DFT results

CoTi7N8 in Fm-3m by r²SCAN → ΔHf -1.7 eV atom⁻¹
Pd4CuAg in P-3m1 by r2SCAN-L → ΔHf 0.0 eV atom⁻¹
BaSr8CaSi4Se8 in R-3m by r²SCAN → ΔHf -1.8 eV atom⁻¹
CaLu2ZrTe6 in Fdd2 by r2SCAN+rVV10 → ΔHf -1.4 eV atom⁻¹
K3NaC24 in Pmm2 by r²SCAN → ΔHf 0.0 eV atom⁻¹
Ti4AuGa2Al9 in I4/mmm by r²SCAN → ΔHf -0.5 eV atom⁻¹
NbGeSb in P4/nmm by r²SCAN → ΔHf -0.4 eV atom⁻¹
(COS)3(CO2)14 in P1 by r2SCAN+rVV10 → ΔHf -1.2 eV atom⁻¹
Ta4Co8Ga3Al in P4/mmm by r²SCAN → ΔHf -0.4 eV atom⁻¹
Y2NiGe3 in Fddd by r²SCAN → ΔHf -0.8 eV atom⁻¹
MnIn17Ga18As35Te in Pm by r2SCAN+rVV10 → ΔHf -0.4 eV atom⁻¹
Ba2FeS4 in P21/m by r2SCAN+rVV10 → ΔHf -1.6 eV atom⁻¹